DFT results

Q: What does HSE12s give for the (010) HgTl2SnI4 surface in C2/m (t_film = 4.6 Å)?
A: The computed energy gap is 2.9 eV.

Task: estimate the MACE-MPA-0 (machine-learned potential) result for the (110) InGaAsSb surface in P4mm (t_film = 13.4 Å).
Answer: specific surface energy 0.2 J/m^2

Q: What does HSE06 give for the (110) Ag4Zn5Al surface in P4/mmm (t_film = 5.9 Å) (remark: doubtful)?
A: The density of states within about 0.2 eV of the Fermi energy is 0.290 states/eV per atom.

Q: What does PBEsol give for the (101) Y2Sc4Sn3O2 surface in I4/mmm (t_film = 8.5 Å)?
A: The IP is 2.9 eV.

Task: estimate the HSE06 result for a chromium-for-vanadium substitution (Cr_V) (site 4 of 4) in V15Ru in Pm-3m (1 of 30 replaced).
Answer: density of states within about 0.4 eV of the Fermi energy 1.106 states/eV per atom

Task: estimate the r2SCAN result for BaPb3Mg2F12 in Amm2 (remark: doubtful: the cell and its end members may not have kept one structure).
Answer: mixing energy relative to Ba2MgF6 and Pb2MgF6 in the I4/mmm structure -10.77 meV atom⁻¹

Task: estimate the PET-OMat-S (machine-learned potential) result for Sn substituting for In (4-fold site) in tetragonal InTe in I4/mcm (1 in 16).
Answer: substitution energy 0.6 eV

Task: estimate the MACE-MPA-0 (machine-learned potential) result for Hf3Nb2C3N2 in I4/mmm.
Answer: lowest optical phonon frequency at Γ (imaginary shown as negative) 90.64 cm⁻¹

Task: estimate the r²SCAN-L result for a neutral hafnium antisite on the zirconium site (Hf_Zr) (site 1 of 2) in HfZr2MoC4 in R3m (relative to the pure elements, supercell of 32 atoms) (remark: doubtful: it includes the strain energy of another functional's geometry).
Answer: E_f -0.2 eV

Task: estimate the r2SCAN result for Fe substituting for W in WAl5 in P6322 (1 in 6).
Answer: unit-cell parameter a 4.851 Å, lattice parameter c 8.798 Å, mean dopant-site bond length (CN = 12) 2.737 Å and relative variation of the volume per atom -1.122 %

Q: What does r²SCAN+SOC give for V substituting for Ti (site 3 of 3) in Ti3CrAl2C2 in P3m1 (1 in 12) (remark: doubtful: it includes the strain energy of another functional's geometry)?
A: The substitution energy is 0.4 eV.

Task: estimate the optB86b-vdW result for a neutral missing gold atom (V_Au) in Li7AuN2 in Cmmm (supercell size: 40 atoms) (remark: doubtful: the moment doesn't fit the electron count, so bands are partly filled on this k-mesh).
Answer: net spin magnetisation per cell 0.669 Bohr magnetons and largest single-site spin moment (m_max) 0.018 Bohr magnetons

Task: estimate the PBEsol result for a slab cut parallel to the (001) plane of CrIr2 (~8 Å slab cut parallel to the {0001} planes of the hexagonal parent structure).
Answer: work function 5.3 eV

Q: What does HSE06 give for Ni substituting for Cu (4-fold site) in Ca2MgCu3As4 in P-4m2 (1 in 12)?
A: The density of states within about 0.4 eV of the Fermi energy is 0.137 states/eV per atom.

Q: What does SevenNet-0 (machine-learned potential) give for an indium-for-tin substitution (In_Sn) in ZrSnS3Se in Pmn21 (1 of 4 replaced) (remark: doubtful: it includes the strain energy of another functional's geometry)?
A: The substitution energy is 0.1 eV.

Task: estimate the r2SCAN result for a copper-for-magnesium substitution (Cu_Mg) in ordered Mg0.5Zn0.5S in P-4m2 (1 of 8 replaced).
Answer: net spin magnetisation per cell 1 Bohr magnetons and largest single-site spin moment (m_max) 0.394 Bohr magnetons